Q: What does DFT (PBEsol) give for Nb2Cu3Al (P6_3/mmc)?
A: The D(E) averaged from about 0.4 eV below to about 0.4 eV above EF is 1.117 states/eV per atom, the spin polarization near the Fermi level is -9.47 % and the maximum spin magnetic moment on a single atom is 0.192 μ_B.

Q: What does hybrid DFT (HSE06) give for NbVB6 (Cm)?
A: The average volume per atom is 8.3 Å3/atom.

Q: What does SevenNet-l3i5 (machine-learned potential) give for RbKLiSb (P-6m2)?
A: The formation energy is -0.47 eV atom⁻¹.

Q: What does PET-MAD-S 1.6 (machine-learned potential) give for Ag2CuAsSe4 (Ama2)?
A: The formation energy is -0.07 eV atom⁻¹.

Q: What does AM05+U give for DyAgSe2 (R-3m) (remark: doubtful: the run may have ended in a false, metastable or unconverged electronic or spin state)?
A: The total magnetic moment per atom is 1.21 μ_B/atom.

Task: estimate the DFT (PBEsol) result for NaLaTi2O6 (R3).
Answer: cell length a 5.452 Å, lattice parameter c 13.31 Å, mass density 5.139 g/cm^3 and nearest-neighbor distance averaged over all atoms 2.008 Å

Task: estimate the DFT (r2SCAN) result for Au2InBS4 (I-4).
Answer: average volume per atom 19.8 Å3/atom

Task: estimate the hybrid DFT (HSE06) result for Rb4ZrTiSb4 (I222).
Answer: K0 17 GPa

Q: What does DFT (LDA) give for TiMoCo6 (P-6m2) ((0001) biaxial strain, ε = -1%)?
A: The D(E) averaged from about 0.2 eV below to about 0.2 eV above EF is 0.940 states/eV per atom.

Q: What does rev-vdW-DF2 give for ZrSnTe10 (Amm2) (pressure: 6 GPa) (remark: doubtful: it relaxed to a cell whose proportions differ from the given one's by over 8%)?
A: The average volume per atom is 28.5 Å3/atom.

Q: What does hybrid DFT (HSE06) give for BaBiCuTe3 (Cmcm) (in the BaYCuTe3 lattice)?
A: The optical absorption threshold at 10 per micron is 2.283 eV, the power reflection coefficient at 589 nm is 39.01 %, the real part of the complex refractive index at 589 nm is 4.323, the extinction coefficient k at 589 nm is 0.126, the real part of the complex refractive index at 193 nm is 1.437 and the extinction coefficient k at 193 nm is 2.097.

Q: What does PET-OMAD-S+D3(BJ) (machine-learned potential) give for Li4Cl2IBr (I-4)?
A: The isotropic shear modulus μ (Hill approximation) is 6.20 GPa, the E_Hill is 17.15 GPa, the elastic stiffness constant C11 is 28.28 GPa, the elastic stiffness constant C12 is 22.40 GPa, the elastic stiffness constant C13 is 21.85 GPa and the elastic stiffness constant C33 is 29.26 GPa.

Task: estimate the DFT (r2SCAN) result for Hf4NiP (P4/mcc).
Answer: D(E) averaged from about 0.4 eV below to about 0.4 eV above EF 0.755 states/eV per atom

Task: estimate the HSE06@PBE result for hexagonal K3Bi (P6_3/mmc) (pressure: 4 GPa).
Answer: theoretical smallest direct gap 1.028 eV

Task: estimate the PET-OMat-S (machine-learned potential) result for Li8TeSe3O16 (P2).
Answer: average volume per atom 10.4 Å3/atom

Q: What does DFT (PBEsol) give for CdZn4S3Te2 (Imm2)?
A: The direction-averaged hole mass mh (harmonic mean) is 0.502 m_0.

Task: estimate the DFT (r2SCAN) result for Co6Al2BC (R-3m).
Answer: D(E) averaged from about 0.4 eV below to about 0.4 eV above EF 0.492 states/eV per atom, spin polarization near the Fermi level -1.15 % and maximum spin magnetic moment on a single atom 0.960 μ_B

Q: What does PET-MAD-S 1.6 (machine-learned potential) give for TaWMoS6 (Cm) (remark: doubtful: it includes the strain energy of another functional's geometry)?
A: The formation energy is -1.06 eV atom⁻¹.

Q: What does DFT (PBEsol) give for Mn2Rh3Ge (P6_3/mmc) (remark: not the ground state)?
A: The wavenumber of the lowest-lying optical phonon at the Brillouin zone centre (negative if imaginary) is -83.19 cm⁻¹.

Q: What does rVV10 give for CrRuTe (Cmcm) (at 4 GPa)?
A: The K0 is 85 GPa.

Task: estimate the r2SCAN+rVV10 result for MnGa2S4 (P-3m1) (remark: not the ground state).
Answer: total magnetic moment per atom 0.71 μ_B/atom

Q: What does SevenNet-0 (machine-learned potential) give for Sc2InSbO6 (R3) (in the Sc2BiSbO6 lattice)?
A: The isotropic shear modulus μ (Hill approximation) is 31.85 GPa, the E_Hill is 76.16 GPa, the elastic stiffness constant C11 is 117.4 GPa, the elastic stiffness constant C12 is 46.50 GPa, the elastic stiffness constant C13 is -0.04 GPa and the elastic stiffness constant C33 is 73.77 GPa.

Q: What does WC give for CuCo5Ge3 (P6_3/mcm)?
A: The total magnetic moment per atom is 0.21 μ_B/atom.

Q: What does hybrid DFT (HSE06) give for Gd6Cu2ZnAg3 (I4mm)?
A: The average volume per atom is 23.9 Å3/atom.

Task: estimate the r2SCAN+D3(BJ) result for Hf3S3Se2Te (Cm).
Answer: ⟨dNN⟩ (Hf site, 6-fold coordination) 2.654 Å

Q: What does PET-OMAD-S (machine-learned potential) give for Ta7Au6 (R-3m)?
A: The formation energy is 0.08 eV atom⁻¹.

Task: estimate the vdW-DF3-opt1 result for Au8Ge (I4/mmm) (remark: doubtful).
Answer: D(E) averaged from about 0.2 eV below to about 0.2 eV above EF 0.319 states/eV per atom

Q: What does WC give for ZnSc2GeO6 (P4/mmm) (remark: doubtful: it includes the strain energy of another functional's geometry)?
A: The formation energy is -1.96 eV atom⁻¹.

Q: What does DFT (PBEsol) give for Cd3PdGa3Sn2 (P-62m) (in the Mg3PdGa3Sn2 lattice) (remark: doubtful)?
A: The D(E) averaged from about 0.2 eV below to about 0.2 eV above EF is 0.449 states/eV per atom.

Task: estimate the RS-DDH result for C12H12CrO6 (R3) (at 0.5 GPa).
Answer: theoretical band-gap energy 5.82 eV

Q: What does PBEsol+DMFT give for CaRhCoP2 (I-4m2) (pressure: 16 GPa)?
A: The largest persistent d-electron local moment in the paramagnet is 0.301 μ_B, the largest unscreened (instantaneous) d-shell local moment is 1.373 μ_B and the effective mass enhancement is 1.338.

Q: What does DFT (PBEsol) give for Cs2Rb2KCuP2 (R-3m)?
A: The direction-averaged hole mass mh (harmonic mean) is 1.296 m_0.